Formula  Symmetry  System  Functional  Remark  Result
CsGaRe2O6  P4/mmm, tetragonal  -  PBE  doubtful  average DOS within approximately ±0.4 eV of the Fermi level 0.508 states/eV per atom
PbGe  F-43m, cubic  bismuth on the lead site (BiPb), doped with 25% bismuth  RPBE  -  average DOS within approximately ±0.4 eV of the Fermi level 0.287 states/eV per atom
Co2NiAl  I4/mmm, tetragonal  cadmium on the aluminum site (CdAl), doped with 11.1% cadmium  PBE  -  average DOS within approximately ±0.4 eV of the Fermi level 1.132 states/eV per atom; spin polarization around the Fermi energy -66.82 %; M_tot per cell 29.05 μ_B; largest local magnetic moment (spin contribution) 1.460 μ_B
W2MoN3  P-6m2, hexagonal  neutral molybdenum monovacancy (VMo), 24-atom host supercell  PBEsol  -  average DOS within approximately ±0.4 eV of the Fermi level 0.450 states/eV per atom
ZrSnSe3Te  P3m1  -  r2SCAN  -  average DOS within approximately ±0.4 eV of the Fermi level 0.125 states/eV per atom
Ga3PAsSb  P3m1, trigonal  neutral arsenic monovacancy (VAs), 24-atom host supercell  PBEsol  -  average DOS within approximately ±0.4 eV of the Fermi level 0.221 states/eV per atom
Zr2TiN3  Immm, orthorhombic  -  SCAN  -  average DOS within approximately ±0.4 eV of the Fermi level 0.376 states/eV per atom
hexagonal close-packed Re  -  tungsten on a lattice site (WRe), 1 out of 36  PBEsol  -  average DOS within approximately ±0.4 eV of the Fermi level 0.842 states/eV per atom
In6PAs3Sb2  Cm, monoclinic  -  PBEsol  -  average DOS within approximately ±0.4 eV of the Fermi level 0.352 states/eV per atom
NbWSe4  Pmma  -  vdW-DF2  -  average DOS within approximately ±0.4 eV of the Fermi level 0.472 states/eV per atom
HfZr3Ti2N6  Cm, monoclinic  neutral nitrogen self-interstitial (N_i), 36-atom host supercell  PBEsol  -  average DOS within approximately ±0.4 eV of the Fermi level 0.346 states/eV per atom
ScTiH4  R-3m, rhombohedral  neutral scandium on the titanium site (ScTi), 24-atom host supercell  LDA  -  average DOS within approximately ±0.4 eV of the Fermi level 0.293 states/eV per atom
Sn3C5  P-43m, cubic  -  r2SCAN  -  average DOS within approximately ±0.4 eV of the Fermi level 0.146 states/eV per atom
NbMoB4  P6/mmm, hexagonal  tantalum on the niobium site (TaNb), 1 out of 4  rev-vdW-DF2  -  average DOS within approximately ±0.4 eV of the Fermi level 0.381 states/eV per atom
AuCu2Sn3  P-1, triclinic  -  r2SCAN  -  average DOS within approximately ±0.4 eV of the Fermi level 0.331 states/eV per atom
Ba2ZrRuO6  P4/mmm, tetragonal  -  LDA  -  average DOS within approximately ±0.4 eV of the Fermi level 0.437 states/eV per atom; spin polarization around the Fermi energy -2.80 %; largest local magnetic moment (spin contribution) 0.364 μ_B
IrAgSi2  Pmn21, orthorhombic  -  PW91  -  average DOS within approximately ±0.4 eV of the Fermi level 0.346 states/eV per atom
TaNbN2  P3m1, trigonal  molybdenum on the tantalum site (MoTa) (site 3 of 3), doped with 11.1% molybdenum  PBEsol  -  average DOS within approximately ±0.4 eV of the Fermi level 0.185 states/eV per atom
Ta2VCN2  P3m1  -  SCAN  -  average DOS within approximately ±0.4 eV of the Fermi level 0.438 states/eV per atom
TiTaRu2  Fm-3m, cubic  neutral tantalum monovacancy (VTa), 32-atom host supercell  r2SCAN  doubtful  average DOS within approximately ±0.4 eV of the Fermi level 0.434 states/eV per atom
Pt4Al2P3I3  P3m1, trigonal  -  PW91  -  average DOS within approximately ±0.4 eV of the Fermi level 0.354 states/eV per atom
WMoTe4  Pm  neutral W vacancy (site 1 of 2), 24-atom cell  r2SCAN  -  average DOS within approximately ±0.4 eV of the Fermi level 0.442 states/eV per atom
TiOsP  P31m, trigonal  neutral osmium monovacancy (VOs), 27-atom host supercell  PBEsol  -  average DOS within approximately ±0.4 eV of the Fermi level 0.618 states/eV per atom
Li2PdPt2SN8  C2/m, monoclinic  -  r2SCAN  -  average DOS within approximately ±0.4 eV of the Fermi level 0.534 states/eV per atom; ΔE_mix vs. R-3m Li2Pd3SN8 and R-3m Li2Pt3SN8 -7.868 meV per atom
antiperovskite Mn3GaC  Pm-3m  -  PBE  doubtful: the k-mesh, or the interpolation on it, may be too coarse  average DOS within approximately ±0.4 eV of the Fermi level 0.865 states/eV per atom; spin polarization around the Fermi energy -31.48 %
Nb2S3Se  P3m1, trigonal  neutral selenium on the sulfur site (SeS) (site 1 of 3), 24-atom host supercell  GFN1-xTB (tight binding)  -  average DOS within approximately ±0.4 eV of the Fermi level 0.986 states/eV per atom
Ti2MnOs  Fm-3m, cubic  -  PBE  -  average DOS within approximately ±0.4 eV of the Fermi level 0.698 states/eV per atom
TiTaO4  I41md, tetragonal  -  PBE  -  average DOS within approximately ±0.4 eV of the Fermi level 0.451 states/eV per atom; spin polarization around the Fermi energy 64.35 %; largest local magnetic moment (spin contribution) 0.534 μ_B
Mo6RuNi  Pm-3, cubic  platinum on the nickel site (PtNi), 1 out of 4  PBE  -  average DOS within approximately ±0.4 eV of the Fermi level 1.079 states/eV per atom
Mo3ReS8  Pmm2, orthorhombic  neutral sulfur monovacancy (VS) (site 2 of 4), 24-atom host supercell  rev-vdW-DF2  doubtful: the average over energy may be far from the value at the Fermi level itself, and can even change the other way  average DOS within approximately ±0.4 eV of the Fermi level 0.153 states/eV per atom
C15 HfMo2  -  -  r2SCAN  -  average DOS within approximately ±0.4 eV of the Fermi level 0.512 states/eV per atom
Na2Zn2AsSb  P4mm, tetragonal  -  rVV10  doubtful  average DOS within approximately ±0.4 eV of the Fermi level 0.083 states/eV per atom